Calculated properties

When rhombohedral Hf$_2$FeCo$_3$ (space group R$\bar{3}$m, no. 166) is calculated with r2SCAN meta-GGA, the net spin moment is 0.87 Bohr magnetons per atom.